| crystal | symmetry | system | method | remark | result |
|---|---|---|---|---|---|
| CuMo15N16 | P3m1 | - | r2SCAN | - | unit cell dimension a 5.749 Å; lattice constant c 11.21 Å |
| ordered AlAs0.6Sb0.4 | Imm2 | - | r2SCAN | - | m_h* (harmonic average over directions) 0.314 mₑ |
| ordered In0.75Al0.25As | R-3m | Sn incorporated on the In sublattice (site 2 of 2), sublattice concentration 1/12 | PBEsol | - | energy of substitution -0.10 eV |
| CrCdO6I | P312 | (11-20) surface plane, 10.2 Å thick film | PBEsol | not the ground state | γ_surf 0.33 J/m2 |
| CaNi2Ga2 | P4/nmm | (100) surface plane, 6.2 Å thick film | HISS | - | vacuum work function 3.84 eV |
| Nb2Ge | I4/mcm | - | PBEsol | - | average DOS within approximately ±0.4 eV of the Fermi level 0.715 states/eV per atom |
| InBiSe2 | Cm | - | PBEsol | - | Voigt–Reuss–Hill shear modulus 15.31 GPa; E_VRH 40.12 GPa; ν_VRH 0.311; v_L (polycrystal) 2.805 km s⁻¹; transverse wave speed c_T in a polycrystalline solid 1.470 km s⁻¹; elastic-constant Debye temperature T_D 160.8 K |
| stannite Cu2ZnSiTe4 | I-42m | B incorporated on the Zn sublattice, sublattice concentration 1/4 | r2SCAN | - | unit cell dimension a 5.955 Å; lattice constant c 11.74 Å; mean dopant-site bond length (CN = 4) 2.347 Å; relative change in mean atomic volume -2.138 % |
| BSe (boron monoselenide) | R3m | - | TASK | - | electron band mass 0.38 mₑ |
| Cr2B (dichromium boride) | I4/mcm | (101) surface plane, 8.1 Å thick film | HSE06 | doubtful: it includes the strain energy of another functional's geometry | γ_surf 3.73 J/m2 |
| Cd2HgTe3 | Pmn21 | (010) surface plane, 13.8 Å thick film | LDA | - | electron affinity 4.33 eV |
| Y2PtAg | P4/mmm | - | PET-OMAD-S (machine-learned potential) | - | formation energy from the elements -0.77 eV/atom |
| La3Cu4Al4 | I-42m | Zn substituting for Cu, 1 in 12 | PBEsol | - | energy of substitution -0.11 eV |
| CoNi2 | - | (001) film, ~10 Å thick, outermost Ni replaced by Si | PBEsol | - | vacuum work function 4.76 eV |
| Sr3RhN3 | P63/m | neutral vacant N site, 28-atom supercell, referenced to the pure elements | r2SCAN+SOC | - | E_f 1.24 eV |
| Sc5Ga2N7 | C2/m | - | r2SCAN | - | formation energy from the elements -1.57 eV/atom |
| PuZnPd | Imma | - | LDA | - | calculated band-gap energy 0.00 eV |
| Y5ScCu4 | P4/mmm | - | r2SCAN | - | mean atomic volume 22.5 Å³ per atom |
| LaTiNO2 | P1 | As incorporated on the O sublattice (site 6 of 8), with 6.25% arsenic | PBEsol | - | total spin magnetic moment of the cell 1 μ_B; highest spin moment of any atom 0.234 μ_B |
| BaN6 (barium azide) | P21/m | La incorporated on the Ba sublattice, sublattice concentration 1/4 | LDA | doubtful: it includes the strain energy of another functional's geometry | energy of substitution 0.91 eV |
| PtPdSi2 | P21/m | Al incorporated on the Si sublattice (site 1 of 2), 12.5% Al-doped, at a (100) biaxial strain of -2% (ordered structure's axes) | PBEsol | - | average DOS within approximately ±0.4 eV of the Fermi level 0.216 states/eV per atom |
| CsCl-type cobalt monosilicide | - | Cd incorporated on the Co sublattice, sublattice concentration 1/16 | PBEsol+DMFT | - | largest persistent d-electron local moment in the paramagnet 0.266 μ_B; highest instantaneous on-site magnetic moment of the d electrons 1.327 μ_B |
| Y2CI2 | R-3m | - | rVV10 | - | stiffness matrix element C13 12.56 GPa; stiffness matrix element C33 51.26 GPa; stiffness matrix element C44 10.33 GPa; ν_VRH 0.266 |
| NbW2S5Te | Cm | - | r2SCAN | - | average DOS within approximately ±0.2 eV of the Fermi level 0.327 states/eV per atom |